First-principles data

Calculations on gaseous SiH2(OH)2 (name: dihydroxysilane) with binary-encounter-Bethe (BEB) theory on G0W0 levels//ωB97X-D3(BJ) (remark: not checked against measurements) yield a k_ion (Maxwellian electrons, k_BT = 2 eV) of 7.6e-17 m³/s, a k_ion (Maxwellian electrons, k_BT = 3 eV) of 8.7e-16 m³/s, a k_ion (Maxwellian electrons, k_BT = 5 eV) of 7.2e-15 m³/s and a k_ion (Maxwellian electrons, k_BT = 10 eV) of 4.4e-14 m³/s.
Calculations on a surface Co atom (bonded to 9 Co, and to Si of the adsorbate; level with the adsorbate-free surface's top heavy atom) beside reacted SiI4 (split into Si (on Co) and 4 × I (on Co)) on bare Co(0001) (coverage 1.19 per nm²) with r2SCAN ΔSCF on r2SCAN+rVV10 geometries (remark: its lab check passed, but had no case like this; other products may be lower; about the mean of a spin-split line) yield a Co 2p3/2 CLS relative to the substrate component of -0.05 eV, an initial-state contribution to the substrate-referenced cobalt 2p3/2 binding-energy shift of -0.11 eV and a final-state contribution to the Co 2p3/2 core-level shift relative to the substrate peak of 0.06 eV.
Calculations on an In atom (neighbours O at 2.07, 2.11, 2.12, 2.15 and 2.17 Å; nearest metal In at 3.24 Å; 4.57 Å from the defect) at an O vacancy holding one H (charge 0; as H on metal; the missing O was bonded to 2 In, 1 Ga and 1 Zn; nearest metals Zn at 1.7 Å, Ga at 1.9 Å, In at 2.3 Å, In at 2.6 Å and In at 3.9 Å) in low-density amorphous InGaZnO4 (5.24 g/cm³) with LAK on r2SCAN geometries (remark: a learned potential made the glass; this form is never the stable one in HSE06) yield a s-orbital spin population in the atom's PAW sphere of 0.003 electrons, a p-projected spin density integrated over the atomic PAW sphere of 0.002 electrons and a d-orbital spin population in the atom's PAW sphere of 0.001 electrons.
With HISS, we obtain for V_N + F near the HfO2/GaN(0001) interface (1.5 Å into the GaN from interface 1, the Ga face, (0001), of GaN against HfO2) (remark: one site in one model; a metastable level in HSE06; includes a wider rearrangement of the stack; its depth differs with its charge; the same calculation in HSE06 missed its lab check) a thermodynamic charge transition level ε(+1/0) referenced to the GaN valence band maximum of 2.68 eV.
Calculations on a Ga atom (neighbours O at 1.91, 1.92, 2.11 and 2.17 Å; H at 1.54 Å; nearest metal Ga at 2.83 Å; 1.54 Å from the defect) at an O vacancy with one H 2.6 Å away (charge -1; as H on metal; the missing O was bonded to 3 Ga; the metals nearest to the vacant site are Ga at 1.4 Å, Ga at 1.6 Å, Ga at 2.2 Å, Ga at 3.4 Å and Zn at 3.4 Å) in amorphous Ga-Zn oxide (Ga:Zn = 2:1) with r2SCAN (remark: not checked against measurements; a learned potential made the glass; metals trap two of the electrons; without the cell's charged background, about 0.2 eV higher per unit of positive charge; with the core hole its sign may differ) yield an initial-state Ga 1s binding energy relative to the average for gallium in the defect-free film of 0.20 eV and an initial-state ΔBE(Ga 1s) vs. the same atom without the defect of -0.55 eV.
With HISS, we obtain for a regular Si atom (as a self-trapping site) near the interface of HfO2/SiO2 on Si(110) (2.4 Å into the amorphous SiO2 from interface 1, the upper (110) face of Si against SiO2, at a site bonded to 4 O, Fermi level at the VBM of Si) (remark: one site in one model; not checked against measurements) a formation energy of the 0 charge state from the as-built neutral site of 0.00 eV.
With r2SCAN+rVV10, we obtain for perovskite SrZrO3 with 1 Cd for Sr in 8 formula units (stress-free, space group Pm) (remark: not checked against measurements) a fractional contribution of oxygen to the valence band edge of 0.96, a relative contribution of Zr orbitals to the CB edge of 0.84, a relative contribution of Sr orbitals to the CB edge of 0.09 and a relative contribution of O orbitals to the CB edge of 0.07.
With optB88-vdW//rev-vdW-DF2, we obtain for the reaction CH* → C* + H* on Si-terminated tetragonal WSi2(112) precovered with 4.8 F per nm² (1.24 nm² cell) (remark: not checked against measurements; the surface itself rearranges) a ΔE of reaction with adsorbates at infinite separation of 1.15 eV.
Calculations on a free-standing (110) film of 6 cation layers cut from rutile (P42/mnm) TiO2 (2×1 cell, bare, doped with 1 Al for Ti and 1 F for O per 38 Å² cell, dopants in the outermost cation layer) with r2SCAN+rVV10 (remark: not checked against measurements) yield an average ECN of Al of 4.9, an avg. bond length (Al) of 1.886 angstrom, a ⟨q_Bader⟩ of Al of 2.51 e, a mean cation CN of F of 2, an avg. bond length (F) of 1.970 angstrom and a ⟨q_Bader⟩ of F of -0.71 e.
Calculations on the reaction Rh(C2H4)2(Cp)* → Rh(C2H4)2* + (Cp)* on Rh(111) precovered with 1.3 (Cp) per nm² (1.57 nm² cell) with harmonic transition-state theory on RPBE//rev-vdW-DF2 (remark: the path may rise further; any barrier to entering the layer is left out; only an estimate, as no saddle converged; may be too fast, as any rise to the separated fragments isn't counted) yield a common logarithm of the reaction probability per surface collision from the gas phase at 300 °C, layer blocking not included of -13.7.
Calculations on an O atom (bonded to 4 In; 3.47 Å from the defect) at interstitial H (charge -1; as a hydroxyl; nearest metals In at 2.6 Å, In at 2.7 Å, In at 2.7 Å, In at 2.7 Å and In at 2.9 Å) in non-crystalline In2O3 with r2SCAN (remark: such values missed their lab check; a learned potential made the glass; it may ionize in a larger cell; metals trap two of the electrons, and in HSE06 such forms are almost never as stable as charge +1) yield a C_Q(¹⁷O) of -1.40 MHz and a quadrupole asymmetry parameter η of 0.73.
With optB88-vdW//rev-vdW-DF2, we obtain for the reaction Cu(P(CH3)3)(acac)* → Cu(CH3C(O)CHC(CH2)O)(P(CH3)3)* + H* on Al-terminated θ-CuAl2(001) precovered with 15.9 Al per nm² (1.83 nm² cell, acac: acetylacetonate) (remark: the same calculation in rev-vdW-DF2 missed its lab check on clean surfaces' barriers; an adsorbed state may be short-lived; the surface itself rearranges) an activation energy from the adsorbed reactant of 1.18 eV.
Calculations on a bilayer of GaSe-type Ga2SSe (Se-Ga-Ga-S from the bottom) on GaSe in AbbA AbbA stacking (sites lettered from the bottom, anions in capitals, strained to a common lattice) with r2SCAN+rVV10 (remark: not checked against measurements) yield a total energy relative to the AbbA BccB-stacked bilayer of 63.28 meV per unit cell, a vertical distance between the nearest atomic planes of adjacent layers of 3.951 angstrom and a dipole potential step (upper vacuum relative to lower vacuum) of -220.7 mV.
With HISS, we obtain for an O vacancy with added NH near the interface of SiO2 on relaxed Si0.25Ge0.75(001) (0.0 Å into the amorphous SiO2 from interface 1) (remark: one site in one model; not checked against measurements) an E_B vs. free NH radical, positive if bound, constant charge 0 of 5.26 eV, a binding energy of NH (positive for bound) referenced to the free NH radical, E_F at the valence-band maximum of Si0.25Ge0.75 of 5.26 eV, an energy released on binding a free NH radical, Fermi level at the middle of the Si0.25Ge0.75 band gap of 5.26 eV and a NH binding energy (positive = bound), free-radical reference, Fermi level at the bottom of the Si0.25Ge0.75 conduction band of 5.26 eV.
With r2SCAN, we obtain for an O atom (bonded to 3 Ga at 1.81 to 1.98 Å) in amorphous indium gallium oxide with an atomic In:Ga ratio of 1:5 (defect-free, quenched sample 7) (remark: such values missed their lab check; a learned potential made the glass) a C_Q(¹⁷O) of 5.92 MHz and a quadrupole asymmetry parameter η of 0.21.
Calculations on the step CH3OH* → CH3* + OH* on the (110) surface of molybdenum precovered with 1.7 PhEt per nm² (1.75 nm² cell, PhEt: ethylbenzene) with r2SCAN+rVV10//rev-vdW-DF2 (remark: the same calculation in rev-vdW-DF2 missed its lab check on clean surfaces' barriers; the search may have missed a lower arrangement of the layer) yield an activation energy from the adsorbed reactant of 1.04 eV, a transition-state energy relative to the separately adsorbed products of 3.20 eV and an apparent activation energy relative to the gas-phase reactant of 0.33 eV.